r2SCAN molecular dynamics run on initially clean Cu(111) surface with H at a coverage of 4.6 × 10¹⁴ cm⁻², recoil ejection of CuH from the surface, CuH incl. shared ligands, outward surface-normal recoil of 5.276 eV (one trajectory), 9 Cu-Cu, 1 Cu-H, 2 H-Cu surface bonds, Cu 0.91 Å below the top atom, 0.66 nm² cell, 0 K finished: outward z-displacement of CuH at time 136.3 fs = 3.51 Å